Computed values

Within r2SCAN+rVV10, In2MgAs2 (R-3m) is found to have an average volume per atom of 25 Å³/atom.
Within r2SCAN+U, Fe2CaTeO6 (Cmc21) is found to have an average volume per atom of 13 Å³/atom.
SnSb2Se3S (P21/m) was studied in r2SCAN+rVV10, where its average volume per atom equals 27 Å³/atom.
Within r2SCAN+rVV10, HfInScS5 (P63mc) is found to have an average volume per atom of 23 Å³/atom.
ZnCoO2 (I-42d) was studied in r2SCAN+U, where its average volume per atom equals 12 Å³/atom.
CoCu2GeAs3 (P-1) was studied in r2SCAN+rVV10, where its average volume per atom equals 16 Å³/atom.
Within HSE06 hybrid DFT, Mn8CoNi6O23F (P1) is found to have an average volume per atom of 9 Å³/atom.
CaAl5P3 (Pm) was studied in r2SCAN meta-GGA, where its average volume per atom equals 21 Å³/atom.
Within r2SCAN meta-GGA, Ag3ZrSi (C2/m) is found to have an average volume per atom of 17 Å³/atom.
Ir3Cu5 (P4132) was studied in r2SCAN meta-GGA, where its average volume per atom equals 13 Å³/atom.
V2B2O5 (Pna21) was studied in r2SCAN+U, where its average volume per atom equals 9 Å³/atom.
Within r2SCAN+rVV10, IrSbTe4 (P63/mmc) is found to have an average volume per atom of 31 Å³/atom.
Within HSE06 hybrid DFT, VBeCsS3 (P21/m) is found to have an average volume per atom of 23 Å³/atom.
TaHf2C2N (P3m1) was studied in r2SCAN meta-GGA, where its average volume per atom equals 12 Å³/atom.
NiY3O6 (P21/c) was studied in r2SCAN+U, where its average volume per atom equals 14 Å³/atom.
Within r2SCAN+rVV10, SrSc2TiS6 (P212121) is found to have an average volume per atom of 22 Å³/atom.
Within r2SCAN meta-GGA, Th3Ni3Bi4 (P4/nmm) is found to have an average volume per atom of 25 Å³/atom.
Within r2SCAN meta-GGA, Cr2YSiC (Cmcm) is found to have an average volume per atom of 15 Å³/atom.
Within r2SCAN meta-GGA, AlInAg2O4 (P3) is found to have an average volume per atom of 13 Å³/atom.
Within r2SCAN+rVV10, CuTi2SbO6 (P21/c) is found to have an average volume per atom of 11 Å³/atom.
Within r2SCAN meta-GGA, Al2ZnB2ON4 (P21) is found to have an average volume per atom of 10 Å³/atom.
AlSi6 (C2/c) was studied in r2SCAN meta-GGA, where its average volume per atom equals 20 Å³/atom.
Within r2SCAN meta-GGA, RuTlO4 (I41/a) is found to have an average volume per atom of 17 Å³/atom.
Within r2SCAN meta-GGA, TaSi2N4 (P63/mmc) is found to have an average volume per atom of 11 Å³/atom.